Q: What does DFT-PBEsol give for MgMnSe2 [P-4m2] (+1% biaxial strain in the (001) plane)?
A: The unit-cell edge length a is 4.207 angstrom, the cell length c is 5.738 angstrom, the mass density is 3.878 g/cm³, the average nearest-neighbour interatomic distance is 2.533 angstrom, the shortest center-to-vertex distance in the Mn coordination polyhedron is 2.519 angstrom and the largest Mn–ligand distance in the first coordination shell is 2.519 angstrom.

Q: What does DFT-r2SCAN give for sodium lanthanum titanate [P4/mmm, #123] (-1.6% uniaxial strain along [110])?
A: The unit-cell edge length a is 3.843 angstrom, the cell length c is 7.865 angstrom, the mass density is 5.056 g/cm³, the average nearest-neighbour interatomic distance is 2.078 angstrom, the shortest center-to-vertex distance in the La coordination polyhedron is 2.661 angstrom and the largest La–ligand distance in the first coordination shell is 2.744 angstrom.

Q: What does r²SCAN+D3(BJ) give for C8H6N2O2Te4 [P-1, #2] (at 2 GPa)?
A: The unit-cell edge length a is 3.873 angstrom, the lattice parameter b is 6.694 angstrom, the cell length c is 11.39 angstrom, the mass density is 3.968 g/cm³, the average nearest-neighbour interatomic distance is 1.367 angstrom and the shortest center-to-vertex distance in the H coordination polyhedron is 1.086 angstrom.

Task: estimate the DFT-r2SCAN result for Ga5Al3As8 [Cm].
Answer: unit-cell edge length a 27.25 angstrom, lattice parameter b 4.000 angstrom, cell length c 6.922 angstrom, mass density 4.683 g/cm³, average nearest-neighbour interatomic distance 2.452 angstrom and lattice angle β of the conventional cell 104.7 °

Task: estimate the DFT-PBEsol result for diindium selenide [Fmm2, #42] (at 3 GPa).
Answer: unit-cell edge length a 4.538 angstrom, lattice parameter b 11.11 angstrom, cell length c 5.634 angstrom, mass density 7.217 g/cm³, average nearest-neighbour interatomic distance 2.845 angstrom and shortest center-to-vertex distance in the In coordination polyhedron 2.845 angstrom
In experiments on In2Se (phase not stated) at ambient pressure, the density is 6.17 g/cm³.

Q: What does DFT-HSE06 give for monostrontium ruthenate [P21/m, #11]?
A: The unit-cell edge length a is 6.190 angstrom, the lattice parameter b is 3.172 angstrom, the cell length c is 6.514 angstrom, the mass density is 6.333 g/cm³, the average nearest-neighbour interatomic distance is 2.027 angstrom and the lattice angle β of the conventional cell is 104.0 °.
As measured, SrRuO3 (orthorhombic perovskite, Pnma) has a density of 6518 kg/m³, or 6.518 g/cm³.

Task: estimate the r²SCAN+D3(BJ) result for NbW3Se6Te2 [P-6m2] (-0.8% uniaxial strain along [1-100]).
Answer: unit-cell edge length a 3.339 angstrom, cell length c 27.00 angstrom, mass density 8.683 g/cm³, average nearest-neighbour interatomic distance 2.593 angstrom, shortest center-to-vertex distance in the Se coordination polyhedron 2.534 angstrom and largest Se–ligand distance in the first coordination shell 2.545 angstrom

Q: What does DFT-r2SCAN give for Ge3Se4 [C2/m] (-0.8% biaxial strain in the (010) plane)?
A: The unit-cell edge length a is 14.37 angstrom, the lattice parameter b is 3.777 angstrom, the cell length c is 6.543 angstrom, the mass density is 5.568 g/cm³, the average nearest-neighbour interatomic distance is 2.630 angstrom and the shortest center-to-vertex distance in the Se coordination polyhedron is 2.586 angstrom.

Q: What does DFT-PBEsol give for CrGeAl2 [I4/mmm] (at 15 GPa)?
A: The unit-cell edge length a is 3.615 angstrom, the cell length c is 7.853 angstrom, the mass density is 5.779 g/cm³, the average nearest-neighbour interatomic distance is 2.556 angstrom, the shortest center-to-vertex distance in the Al coordination polyhedron is 2.556 angstrom and the largest Al–ligand distance in the first coordination shell is 2.669 angstrom.

Q: What does DFT-r2SCAN give for Ti2Cr [I4/mmm] (+3% biaxial strain in the (001) plane)?
A: The unit-cell edge length a is 3.164 angstrom, the cell length c is 9.289 angstrom, the mass density is 5.276 g/cm³, the average nearest-neighbour interatomic distance is 2.623 angstrom, the shortest center-to-vertex distance in the Cr coordination polyhedron is 2.623 angstrom and the largest Cr–ligand distance in the first coordination shell is 2.623 angstrom.

Task: estimate the DFT-HSE06 result for NaMg2AlSeS3 [Cm] (-2% biaxial strain in the (010) plane).
Answer: unit-cell edge length a 8.332 angstrom, lattice parameter b 8.759 angstrom, cell length c 6.502 angstrom, mass density 2.458 g/cm³, average nearest-neighbour interatomic distance 2.371 angstrom and shortest center-to-vertex distance in the Se coordination polyhedron 2.369 angstrom

Task: estimate the DFT-r2SCAN result for Ni3Co3W2 [R32, #155].
Answer: unit-cell edge length a 6.701 angstrom, cell length c 7.187 angstrom, mass density 12.85 g/cm³, average nearest-neighbour interatomic distance 2.346 angstrom, shortest center-to-vertex distance in the Co coordination polyhedron 2.295 angstrom and largest Co–ligand distance in the first coordination shell 2.538 angstrom

Task: estimate the r²SCAN+rVV10 result for C2GeSi [R3m, #160] (-3% biaxial strain in the (0001) plane).
Answer: unit-cell edge length a 2.808 angstrom, cell length c 39.78 angstrom, mass density 4.574 g/cm³, average nearest-neighbour interatomic distance 1.830 angstrom, shortest center-to-vertex distance in the Si coordination polyhedron 1.782 angstrom and largest Si–ligand distance in the first coordination shell 1.833 angstrom

Q: What does DFT-r2SCAN give for Ti2WSi2C5 [R3m, #160] (at 5 GPa)?
A: The unit-cell edge length a is 3.154 angstrom, the cell length c is 40.71 angstrom, the mass density is 5.623 g/cm³, the average nearest-neighbour interatomic distance is 1.929 angstrom, the shortest center-to-vertex distance in the Si coordination polyhedron is 1.865 angstrom and the largest Si–ligand distance in the first coordination shell is 1.915 angstrom.

Q: What does DFT-r2SCAN give for Al2GaB2Sb5 [R3m, #160] (at 2 GPa)?
A: The unit-cell edge length a is 4.063 angstrom, the cell length c is 101.1 angstrom, the mass density is 5.197 g/cm³, the average nearest-neighbour interatomic distance is 2.435 angstrom, the shortest center-to-vertex distance in the B coordination polyhedron is 2.263 angstrom and the largest B–ligand distance in the first coordination shell is 2.442 angstrom.

Q: What does DFT-PBEsol give for PdMnP [Pmmn, #59] (spins parallel)?
A: The unit-cell edge length a is 3.622 angstrom, the lattice parameter b is 3.626 angstrom, the cell length c is 5.857 angstrom, the mass density is 8.303 g/cm³ and the average nearest-neighbour interatomic distance is 2.276 angstrom.

Q: What does DFT-r2SCAN give for Co2VTa [P21/m, #11] (at 12 GPa)?
A: The unit-cell edge length a is 4.882 angstrom, the lattice parameter b is 4.167 angstrom, the cell length c is 5.263 angstrom, the mass density is 11.92 g/cm³, the average nearest-neighbour interatomic distance is 2.387 angstrom and the shortest center-to-vertex distance in the Ta coordination polyhedron is 2.452 angstrom.

Q: What does DFT-r2SCAN give for CoVGe [F-43m, #216]?
A: The unit-cell edge length a is 5.469 angstrom, the mass density is 7.412 g/cm³ and the average nearest-neighbour interatomic distance is 2.368 angstrom.

Q: What does DFT-r2SCAN give for lutetium sesquisulfide [Pnma, #62] (-1% uniaxial strain along [001])?
A: The unit-cell edge length a is 10.45 angstrom, the lattice parameter b is 3.778 angstrom, the cell length c is 10.28 angstrom, the mass density is 7.303 g/cm³, the average nearest-neighbour interatomic distance is 2.714 angstrom and the shortest center-to-vertex distance in the S coordination polyhedron is 2.687 angstrom.
Experiment gives unstrained Lu2S3 (corundum, R-3c) a density of 6.26 g/cm³.

Task: estimate the DFT-r2SCAN result for Al5NbTi6 [Cmmm, #65] (+2.4% biaxial strain in the (010) plane).
Answer: unit-cell edge length a 4.630 angstrom, lattice parameter b 13.42 angstrom, cell length c 6.495 angstrom, mass density 4.237 g/cm³, average nearest-neighbour interatomic distance 2.722 angstrom and shortest center-to-vertex distance in the Ti coordination polyhedron 2.683 angstrom

Task: estimate the DFT-HSE06 result for TiBi2CaO6 [R3, #146] (at 16 GPa).
Answer: unit-cell edge length a 5.662 angstrom, cell length c 13.28 angstrom, mass density 8.131 g/cm³, average nearest-neighbour interatomic distance 2.018 angstrom, shortest center-to-vertex distance in the O coordination polyhedron 1.872 angstrom and largest O–ligand distance in the first coordination shell 2.287 angstrom

Q: What does r²SCAN+rVV10 give for NiMnSeS [Pmm2, #25] (+1% uniaxial strain along [010])?
A: The unit-cell edge length a is 3.583 angstrom, the lattice parameter b is 3.659 angstrom, the cell length c is 5.244 angstrom, the mass density is 5.425 g/cm³, the average nearest-neighbour interatomic distance is 2.206 angstrom and the shortest center-to-vertex distance in the Ni coordination polyhedron is 2.181 angstrom.

Task: estimate the DFT-r2SCAN result for Cu4Zn5 [I4/mmm] (-1% biaxial strain in the (001) plane).
Answer: unit-cell edge length a 8.066 angstrom, cell length c 3.499 angstrom, mass density 8.478 g/cm³, average nearest-neighbour interatomic distance 2.563 angstrom, shortest center-to-vertex distance in the Zn coordination polyhedron 2.559 angstrom and largest Zn–ligand distance in the first coordination shell 2.783 angstrom

Q: What does DFT-PBEsol give for Al2Mn6ScGe4 [P-6m2, #187] (no spin)?
A: The unit-cell edge length a is 4.882 angstrom, the cell length c is 8.216 angstrom, the mass density is 7.042 g/cm³ and the average nearest-neighbour interatomic distance is 2.502 angstrom.